| Compound | System | Method | d(Co–Ge) for the 4 closest Ge atoms [Å] | d(Co–Ge) for the 5th–10th nearest Ge atoms [Å] |
|---|---|---|---|---|
| α-germanium | cobalt at an interstitial site (Co<sub>i</sub>), defect charge +1, spin magnetic moment 2 μ<sub>B</sub> | PBEsol | 2.52 | 2.85 |